DFT results

BEEF-vdW, on RPBE's structures gives the tetragonal Ti₇TaAu₈(001) surface [P4mm] (slab: large) a H adsorption energy (BEEF-vdW) of 0.10 eV, an OH adsorption energy (BEEF-vdW) of -0.31 eV and a hydrogen adsorption energy minus OH adsorption energy calculated with the BEEF-vdW functional of 0.41 eV. BEEF-vdW, on RPBE's structures gives the tetragonal NbSiP(001) surface [P4/nmm] (slab: large) a H adsorption energy (BEEF-vdW) of -0.28 eV. BEEF-vdW, on RPBE's structures gives the tetragonal NaCu₄Zn₅Sn₂(001) surface [P4/mbm] (slab: large) (remark: relaxed again to a volume 9% larger than its try's) a H adsorption energy (BEEF-vdW) of 0.12 eV. BEEF-vdW, on RPBE's structures gives the (100) surface of Ti7WN8 [Fm-3m] a H adsorption energy (BEEF-vdW) of -0.58 eV, a N adsorption energy (BEEF-vdW) of -0.42 eV and a ΔE_H* − ΔE_N* from BEEF-vdW of -0.16 eV.